crystal & system & theory & remark & longest Ru-C bond length in the adsorbate [Å] & longest C-O bond length in the adsorbate [Å] \\
\hline
Ru(CH3NC(CH3)NCH2)(Me-amd)(CO)2 adsorbed on Ru(0001) precovered with 12.6 Si per nm² & 1.59 nm² cell, Me-amd: N,N'-dimethylacetamidinate & rev-vdW-DF2 & the surface itself rearranges; the layer rearranges into a higher form than its reference, and a lower one may exist; an adsorbed state may be short-lived; the layer has a lower arrangement that the search missed; the search may have missed a lower arrangement of the layer & 1.98 & 1.20 \\